First-principles data

Crystal, Symmetry, System, Functional, Remark, Isotropic ⁶⁷Zn hyperfine coupling a [MHz], Axial ⁶⁷Zn hyperfine coupling b (A∥ = a + 2b) [MHz]
wurtzite zinc monoxide, -, "V_Zn-Cu_Zn associate, charge -1, spin 1, about Cs symmetry, nucleus: Zn with 4 O at 1.95 to 2.03 Å, 3.22 Å from the atom with the most spin, mean of 2 alike", HSE06, the isotropic part lacks core polarization, -2.60, -0.41
indium gallium zinc oxide, "P2/m, #10", "Li_Zn-F_O associate, Ga and Zn ordered in rows, charge +1, spin 1/2, on the O site with 3 In and 1 Zn at a mean 2.12 Å, about Cs symmetry, nucleus: Zn with 4 O at 1.93 to 1.98 Å, 2.53 Å from the atom with the most spin", HSE06, the isotropic part lacks core polarization, -18.1, 2.20